Computed values

compound, symmetry, system, theory, result
SrAu2Sn2(010) surface, "P21/m, #11", 4.6 Å slab, r2SCAN+SOC, work function 3.54 eV
Co2Pt2Ni3(11-20) surface, "R-3m, #166", 5.2 Å slab, DFT (PBEsol), magnetic moment 0.93 μB per atom
Co4Zn(110) surface, "I4/m, #87", 11.8 Å slab, r2SCAN meta-GGA, density of states within about 0.2 eV of the Fermi level 0.724 states/eV per atom; spin polarisation near the Fermi level -58.02 %; largest spin moment on one atom 2.067 μB
Y2AuZn3Ga4, "C222, #21", "Ge_Ga (site 1 of 3), substituted fraction x = 1/12", r2SCAN+SOC, density of states within about 0.4 eV of the Fermi level 0.297 states/eV per atom